{"formula": "P-3m1 La2O2S(0001) on P-3m1 Pd3P2S8(0001)", "xc": "r²SCAN+rVV10 with HSE06 band edges", "band offset VBM(La2O2S) − VBM(Pd3P2S8) [eV]": 1.47, "band offset CBM(La2O2S) − CBM(Pd3P2S8) [eV]": 3.03}
{"formula": "Fd-3m Ge(100) on I-42d ZnSiAs2(100), fit 3", "xc": "r²SCAN+rVV10 with HSE06 band edges", "remark": "this method missed its lab check", "band offset VBM(Ge) − VBM(ZnSiAs2) [eV]": 0.92, "band offset CBM(Ge) − CBM(ZnSiAs2) [eV]": -0.10}